Calculated properties

r2SCAN+D3(BJ) run on Ni3AlTe4Br4 (space group P1, No. 1) (remark: doubtful: it includes the strain energy of another functional's geometry) finished: energy of mixing from NiTeBr and AlTeBr in the C2/m structure = 25.40 meV/atom
SevenNet-l3i5 (machine-learned potential) run on NiAlTe2Br2 (space group P-1, No. 2) (remark: doubtful: it includes the strain energy of another functional's geometry) finished: energy of mixing from NiTeBr and AlTeBr in the C2/m structure = 57.40 meV/atom